Computed values

Ta₂Mo₃ (space group I4/mmm), Mo-site vanadium (14-fold site), sublattice concentration 1/15 by MACE-MPA-0 (machine-learned potential) => substitution energy 0.1 eV
Hf₂Fe₂Zn (space group P4/mbm), Fe-site Co, sublattice concentration 1/12 by DFT (r2SCAN) (remark: doubtful: it includes the strain energy of another functional's geometry) => substitution energy -0.4 eV
Sc₂PBi (space group R3̄m), Sc-site Hf, sublattice concentration 1/14 by r2SCAN-L (remark: doubtful: it includes the strain energy of another functional's geometry) => substitution energy 0.8 eV
FeCoNiAl (space group F-43m), Ir substituting for Co, 1 in 8 by DFT (PBEsol) => substitution energy -0.2 eV
spinel ZnGa2O4 (space group Fd-3m), As substituting for O, 1 in 16 by DFT-LDA (remark: doubtful: it includes the strain energy of another functional's geometry) => substitution energy 7.2 eV
Ba₂Cu₄GeSb₃ (space group C222), Sb-site Bi (4-fold site), sublattice concentration 1/9 by PET-OMat-S (machine-learned potential) => substitution energy 0.4 eV
TaW₇ (space group P4̄m2), Ta-site Nb, sublattice concentration 1/4 by hybrid DFT (HSE06) (remark: doubtful: it includes the strain energy of another functional's geometry) => substitution energy 0.1 eV
Ga₄GeSb₂Se (space group I4̄2m), Sb-site S, sublattice concentration 1/10 by hybrid DFT (HSE06) (remark: doubtful: it includes the strain energy of another functional's geometry) => substitution energy -0.2 eV
CrPd₂Au (space group P4/mmm), Au-site Cu, sublattice concentration 1/8 by DFT (PBEsol) => substitution energy 0.2 eV
ordered Ba₀.₅Sr₀.₂₅Ca₀.₂₅Te (space group P2/m), Te-site Sb (next to 3 Ba, 2 Ca and 1 Sr), sublattice concentration 1/16 by r2SCAN+rVV10 => substitution energy 2.6 eV
ordered NaBr₀.₂I₀.₈ (space group I4/mmm), I-site Se (site 2 of 2), sublattice concentration 1/12 by DFT (PBEsol) => substitution energy 2.5 eV
MgScCu₂ (space group Fm3̄m), Mg-site Sn, sublattice concentration 1/8 by DFT (PBEsol) => substitution energy -1.0 eV
Hf₃N₄ (space group C2/m), Hf-site Zr (site 2 of 2), sublattice concentration 1/12 by N12 (remark: doubtful: it includes the strain energy of another functional's geometry) => substitution energy 0.3 eV
CeRhIn5 (space group P4/mmm), Co substituting for Rh, 1 in 4 by DFT (PBEsol) => substitution energy 1.2 eV
MgAl₂Se₄ (space group I4̄2m), Se-site Br, sublattice concentration 1/20 by DFT (PBEsol) => substitution energy 1.3 eV
LiCu₂TaSe₄ (space group P4̄2m), Ta-site Hf, sublattice concentration 1/4 by MACE-MPA-0+D3(BJ) (machine-learned potential) => substitution energy -0.2 eV
GaAl₃N₃P (space group Cm), Al-site Mg (site 4 of 6), sublattice concentration 1/18 by DFT (PBEsol) => substitution energy 0.9 eV
Al7P4As3 (space group R3), Si substituting for P (site 2 of 2), 1 in 12 by r2SCAN+SOC => substitution energy 2.9 eV
Ru₂O₅ (space group C2/c), O-site F (site 2 of 3), sublattice concentration 1/20 by DFT (r2SCAN) => substitution energy -1.5 eV
CaAgRhH₆ (space group F4̄3m), Rh-site Ni, sublattice concentration 1/4 by SCAN (remark: doubtful: it includes the strain energy of another functional's geometry) => substitution energy 2.2 eV
ZnBi₂MnO₆ (space group R3), Zn-site Hg, sublattice concentration 1/4 by hybrid DFT (HSE06) => substitution energy 3.5 eV
Y₃ScAl₄ (space group P4/mmm), Al-site Sn (8-fold site), sublattice concentration 1/16 by hybrid DFT (HSE06) => substitution energy -0.1 eV
Lu₃Al₅O₁₂ (space group Ia3̄d), Lu-site Y, sublattice concentration 1/12 by SevenNet-l3i5 (machine-learned potential) => substitution energy 0.3 eV
Mg2Zn3Se2Te3 (space group Cm), In substituting for Zn (site 1 of 3), 1 in 9 by r2SCAN+D3(BJ)-ATM => substitution energy 1.3 eV